DFT results

SnRb2F2Cl4 (space group C2/m) | PBEsol | formation energy: -1.9 eV/atom
TaTiBa2O6 (space group Fm-3m) | MACE-MPA-0 (machine-learned potential) (remark: without LO-TO splitting) | highest zone-center phonon frequency: 625 cm-1
Rh4Zr4As3P (space group P-43m) | r2SCAN | mean electronic relative permittivity: 15.22 | long-wavelength refractive index (mean over directions): 3.902 | birefringence (extraordinary less ordinary index): 0.000
InZnBa4 (space group P4/mmm), in the unit cell of Sr4ZnIn | r2SCAN | resistivity times mean free path, ρλ (along c): 88.31 10⁻¹⁶ Ω m²